Computed values

Compound; Symmetry; Case; Functional; Remark; Result; experiment
Ti2NbMoC4; R-3m; (11-20) surface, 6.1 Å film; HSE06; doubtful: it includes the strain energy of another functional's geometry; surface energy γ 3.42 J m⁻²; -
barium chromate(VI); I41/amd; -; HSE12; -; calculated band-gap energy 4.49 eV; BaCrO4 (Pnma): band gap = 2.63 eV
ordered Ge2.5Si1.5C(100) surface; Imm2; 7.2 Å film; LDA; -; surface energy γ 1.21 J m⁻²; -
tetragonal scheelite bismuth vanadium tetraoxide; -; -; TPSSh; -; "calculated max. energy gap near EF 2.937 eV; calculated E_LUMO − E_HOMO 2.937 eV"; -
Hf3CN2; P4/mmm; -; SG4; -; DOS within ~0.4 eV of EF 0.248 states/eV per atom; -
Ir2Sn3; C2/c; -; r2SCAN; -; volume 21.8 Å³/atom; -
Ge2 Mg4 Pd1 Pt1(11-20) surface; P-6m2; 10.9 Å film; r2SCAN; -; calculated band-gap energy 0.00 eV; -
Si6 V1 W2; C222; -; TASK; -; DOS within ~0.2 eV of EF 0.243 states/eV per atom; -
Cr1 N5 Ti2 Zr2(110) surface; I4mm; 4.4 Å film; PBEsol; not the ground state; net magnetic moment μ 0.19 μ_B/atom; -
C3 Nb1 Ti2(10-10) surface; P-3m1; 8.0 Å film; rev-vdW-DF2; -; work function Φ 4.20 eV; -
Cu8 Ti1(100) surface; I4/mmm; 7.7 Å film; PBEsol; -; work function Φ 4.72 eV; -
ordered K0.5Na0.5GeAs; -; (11-20) film, about 8 Å thick, with In for the outermost Na; r2SCAN; -; E_vac − E_VBM 3.41 eV; -
Al1 Ga2 La1 Mg1; I-4m2; neutral antisite La on the Mg sublattice (LaMg), 25-atom cell; r2SCAN+SOC; -; DOS within ~0.4 eV of EF 0.455 states/eV per atom; -
NbAlC; P4/nmm; (110) surface, 11.1 Å film; HSE06; -; calculated band-gap energy 0.00 eV; -
delafossite ScCuO2; R-3m; Mo replacing Sc (MoSc), 1 in 7; PBEsol+DMFT; -; "largest screened d-shell local moment in the paramagnetic phase 2.705 μ_B; maximum instantaneous local moment of a d shell 2.887 μ_B"; -
C1 Hf1 N1 Zr1; P4mm; neutral C vacancy defect (VC) (next to 5 Hf and 1 Zr), 48-atom cell, from the pure elements; HSE06; doubtful: it includes the strain energy of another functional's geometry; E_f 1.92 eV; -
Br6 Cd1 V2; -; neutral Br vacancy defect (Va_Br) (next to 1 Cd and 2 V) in a sheet, 27-atom cell; PBEsol; not the ground state; "calculated max. energy gap near EF 0.867 eV; calculated E_LUMO − E_HOMO 0.000 eV"; -
ordered SnS1.5Te0.5; Pmc21; sheet, 1 layer; rVV10; -; cleaving energy 0.34 J m⁻²; -
C4 Nb1 Ta2 Ti1; P4mm; -; PBEsol; -; "DOS within ~0.2 eV of EF 0.335 states/eV per atom; Voigt–Reuss–Hill shear modulus 222.6 GPa; VRH Young's modulus 541.6 GPa; stiffness matrix element C11 604.2 GPa; stiffness matrix element C12 227.0 GPa; stiffness matrix element C13 127.8 GPa"; -
Ag1 Ba2 Sr1(100) surface; Pnma; 8.5 Å film; LDA; -; DOS within ~0.2 eV of EF 1.269 states/eV per atom; -
Ca1 Ga4 Ni1 Pd2; R-3m; Pt replacing Pd (PtPd), 1 in 8; HSE06; -; substitution energy E_sub -0.23 eV; -
Cd1 Li4 P2; R-3m; neutral antisite P on the Cd sublattice (PCd), 28-atom cell; PBEsol; -; "total spin magnetic moment of the cell 0.991 μ_B; largest on-site spin moment 0.128 μ_B"; -
P1 Sb1 Sn1 Zn1; I212121; -; HSE06; -; "calculated max. energy gap near EF 0.529 eV; calculated E_LUMO − E_HOMO 0.529 eV"; -
ordered HgSe0.375S0.125Te0.5; C2; -; MACE-MPA-0 (machine-learned potential); -; incompressibility 37 GPa; -
Ga1 Ni6 Zn8; R-3; -; r2SCAN; -; volume 13.4 Å³/atom; -
Ca3MgTi4O12; Pm; -; rigid-ion Morse (force field); -; volume 11.0 Å³/atom; -
Ag2 Au9 Pd1; P4/mmm; Zn replacing Au (ZnAu) (site 3 of 4), 1 in 36; PBEsol; -; substitution energy E_sub -0.40 eV; -
Ca1 Ir1 Y1; -; (110) film, about 7 Å thick, with Sr for the outermost Ca; vdW-DF2; -; work function Φ 2.15 eV; -
As2 Ga1 In2 P1; Pm; -; PBEsol; -; incompressibility 62 GPa; -
ordered Sn0.5Ge0.5; P-6m2; Si replacing Ge (SiGe) (site 3 of 3), 16.7% Si; MS2; -; calculated E_LUMO − E_HOMO 0.000 eV; -
B4 Co2 Ta1(100) surface; Immm; 7.6 Å film; r2SCAN; -; DOS within ~0.2 eV of EF 0.449 states/eV per atom; -
ordered In0.5Ga0.5Sb(010) surface; Pmn21; 18.0 Å film; PBEsol; -; E_vac − E_VBM 4.41 eV; -